Calculated properties

- Bi1 Sb2 Te4 (space group R-3m): r2SCAN+rVV10 theoretical layer band gap 0.00 eV
- calcite-type manganous carbonate, (01-12) face, terminated by half a plane of CO over O: r2SCAN+U outer atoms move out from slab middle (O) -0.27 Å, outer atoms move out from slab middle (C) -0.64 Å